| compound | system | method | remark | result |
|---|---|---|---|---|
| a-ZrSiO₄ | reaction Zr-O + NH3 → Zr-NH2 + H-O of one molecule with one Zr-O bond, at one 1.98 Å bond picked for a low transition state, with the attacked Zr bonded to 6 O, and the leaving O to 2 Zr at an angle of 103° to the bond | r²SCAN+rVV10 | a learned potential made the glass; other bonds change too; the attacked bond doesn't fully break | zero-point energy (ZPE) contribution to the transition state energy, referenced to the isolated molecule and the empty glass -0.04 eV; reaction-energy zero-point correction ΔZPE (free gas and pristine glass as reference) 0.03 eV |
| a-GeSe | reaction Ge-Se + HF → Ge-F + H-Se of one molecule with one Ge-Se bond, at one 2.4 Å bond picked as typical, with the attacked Ge bonded to 4 Se, and the leaving Se to 2 Ge at an angle of 98° to the bond | r²SCAN+rVV10 | a learned potential made the glass; the highest of 2 saddles | zero-point energy (ZPE) contribution to the transition state energy, referenced to the isolated molecule and the empty glass -0.06 eV |